Calculations on La migration by the vacancy mechanism in Ti2AlC (P63/mmc) (on Al's site, paired with a vacancy of Al) with DFT (r2SCAN) yield a Bader atomic charge of lanthanum in the transition-state configuration of 0.18 e, a transition-state lanthanum magnetic moment of 0 Bohr magnetons, a V<sub>rel</sub> (saddle point) of 11.6 Å3, a shortest La–Ti separation in the transition-state geometry of 2.63 Å and a shortest La–Al separation in the transition-state geometry of 3.09 Å.

Calculations on La diffusion by exchange with a vacancy in Ru<sub>2</sub>Al<sub>3</sub> (I4/mmm, no. 139) (substituting for Al, as a complex with a vacant Al site) with DFT (r2SCAN) yield a net atomic charge of La from Bader analysis, lowest-energy state of 0.86 e, a m_La, lowest-energy state of 0 Bohr magnetons, a ΔV<sub>rel</sub> (ground state) of 7.5 Å3, a minimum La-Ru distance in the ground state of 2.44 Å and a minimum La-Al distance in the ground state of 2.80 Å.

With DFT (r2SCAN), we obtain for La diffusion by exchange with a vacancy in IrO<sub>2</sub> (P4<sub>2</sub>/mnm, no. 136) (substituting for Ir, as a complex with a vacant Ir site) (remark: a structure wasn't relaxed in its final electronic state) a Bader atomic charge of lanthanum in the transition-state configuration of 2.20 e, a transition-state lanthanum magnetic moment of 0.01 Bohr magnetons, a V<sub>rel</sub> (saddle point) of 12.0 Å3 and a shortest La–O separation in the transition-state geometry of 2.24 Å.